{"formula": "ZnSiP₂", "sg": "#43", "xc": "r2SCAN", "direction-averaged hole mass m_h (harmonic mean) [m_0]": 0.295, "experiment": "ZnSiP2 (I-42d): hole mass 0.4 m_e"}
{"formula": "orthorhombic NiYO₃ perovskite(100) surface", "case": "11.0 Å thick film", "xc": "HSE06", "remark": "doubtful", "E_vac − E_CBM [eV]": 5.82}
{"formula": "Nb5W", "sg": "C2/m", "xc": "PBEsol", "a-axis length [Å]": 7.953, "b-axis length [Å]": 4.579, "unit-cell parameter c [Å]": 5.644, "calculated density [g/cm³]": 10.48, "avg. NN distance r_NN [Å]": 2.796, "avg. distance from W to its 8 NNs [Å]": 2.808}
{"formula": "AlGa₂CrO₆", "sg": "#146", "xc": "HSE06", "calculated largest eigenvalue gap in the neighborhood of the Fermi level [eV]": 4.924, "calculated E_LUMO − E_HOMO [eV]": 4.924, "largest single-site spin moment (m_max) [μB]": 2.603}